Simulation summary

Task: estimate the LAK on r2SCAN geometries result for an O atom (bonded to 3 In and 1 Zn; 3.21 Å from the defect) at an O vacancy (charge 0; the missing O was bonded to 3 In and 1 Zn; nearest metals In at 2.1 Å, In at 2.1 Å, Zn at 2.6 Å, In at 2.9 Å and Zn at 3.7 Å) in amorphous oxide with a metal composition of In:Ga:Zn = 10:1:1 (remark: such values missed their lab check; a learned potential made the glass).
Answer: NQCC C_Q for ¹⁷O 3.12 MHz